| Formula | Symmetry | System | Method | Remark | Result |
|---|---|---|---|---|---|
| Ge | P-3m1 | neutral vacancy (VGe), 36-atom supercell | WC | - | theoretical gap between filled and empty levels 0.000 eV |
| MgF2 | P3121 | O substituting for F, 5.56% O | HSE06@PBE | - | theoretical gap between filled and empty levels 3.874 eV; net spin moment of the cell 1 μB; largest spin moment on one atom 0.520 μB |
| InGa2N3 | P3m1 | Pb substituting for In (site 2 of 2), 1 in 6 | DFT-PBE | - | theoretical gap between filled and empty levels 0.000 eV; theoretical widest gap near the Fermi level 0.388 eV |
| B20 CoSi | P213 | - | r²SCAN+rVV10 | - | theoretical gap between filled and empty levels 0.000 eV |
| Cu2O | Pn-3m | neutral native oxygen interstitial (O_i), 24-atom supercell | DFT-PBE | - | theoretical gap between filled and empty levels 0.000 eV |
| ordered In0.25Ga0.75Te0.5Se0.5 | P3m1 | neutral gallium-on-indium antisite defect (GaIn), 32-atom supercell | PBE+D3 | - | theoretical gap between filled and empty levels 0.171 eV |
| ordered In0.5Al0.5Bi | P-4m2 | gallium at the aluminum position (GaAl), site fraction 1/8 | DFT-PBEsol | - | theoretical gap between filled and empty levels 0.000 eV |
| SnSi5C6 | P3m1 | neutral C vacancy (site 3 of 6), 48-atom cell | DFT-HSE06 | - | theoretical gap between filled and empty levels 0.000 eV |
| Bi2TiMoO8 | C2 | neutral oxygen vacancy defect (VO) (site 2 of 4), 24-atom supercell | DFT-PBE | - | theoretical gap between filled and empty levels 0.000 eV |
| ordered In0.75Ga0.25N | P3m1 | neutral indium vacancy defect (VIn) (site 1 of 6), 48-atom supercell | DFT-PBEsol | - | theoretical gap between filled and empty levels 0.000 eV |
| LiGe2N3 | Cmc21 | carbon at the nitrogen position (CN) (4-fold site), site fraction 1/18 | SCAN | - | theoretical gap between filled and empty levels 1.308 eV |
| RbMo3Te3 | P63/m | K substituting for Rb, 1 in 4 | DFT (LDA) | - | theoretical gap between filled and empty levels 0.000 eV |
| GeSi5 | P3m1 | neutral Si interstitial, 24-atom cell | WC | - | theoretical gap between filled and empty levels 0.000 eV |
| Ge3STe2 | Cm | neutral sulfur-on-germanium antisite defect (SGe) (site 3 of 3), 24-atom supercell | DFT-PBEsol | - | theoretical gap between filled and empty levels 0.000 eV |
| chalcopyrite CuGaSe2 | - | neutral copper-on-selenium antisite defect (CuSe), 32-atom supercell | DFT-PBE | doubtful: the moment doesn't fit the electron count, so bands are partly filled on this k-mesh | theoretical gap between filled and empty levels 0.000 eV |
| H2NiO2 | P-3m1 | - | DFT (LDA) | doubtful: the moment doesn't fit the electron count, so bands are partly filled on this k-mesh | theoretical gap between filled and empty levels 0.000 eV |
| cubic perovskite CsCdF3 | Pm-3m | neutral copper interstitial (Cu_i), 40-atom supercell | DFT-PBEsol | - | theoretical gap between filled and empty levels 0.000 eV |
| SnPbSi6 | R3m | neutral silicon-on-tin antisite defect (SiSn), 32-atom supercell | DFT-PBE | - | theoretical gap between filled and empty levels 0.000 eV |
| Ga2NAs | P-4m2 | neutral nitrogen vacancy defect (VN), 32-atom supercell | r²SCAN+D3(BJ) | - | theoretical gap between filled and empty levels 0.000 eV |
| ordered Si0.5Sn0.5 | P3m1 | neutral native silicon interstitial (Si_i), 24-atom supercell | DFT-PBEsol | - | theoretical gap between filled and empty levels 0.000 eV |
| ordered W0.5Mo0.5Se1.5Te0.5 | P3m1 | bismuth at the tungsten position (BiW), site fraction 1/4 | optB88-vdW | - | theoretical gap between filled and empty levels 0.000 eV |
| Zn2VAsO7 | Cm | bromine at the oxygen position (Br_O) (site 3 of 5), site fraction 1/21 | DFT-HSE06 | - | theoretical gap between filled and empty levels 2.783 eV; net spin moment of the cell 1 μB; largest spin moment on one atom 0.976 μB |
| Ge3SSeTe | - | two-dimensional (2D) nanosheet | DFT-r2SCAN | - | theoretical gap between filled and empty levels 0.295 eV |
| Hg3Zn3SeTe5 | P3m1 | neutral tellurium vacancy defect (VTe) (site 4 of 5), 36-atom supercell | WC | - | theoretical gap between filled and empty levels 0.037 eV |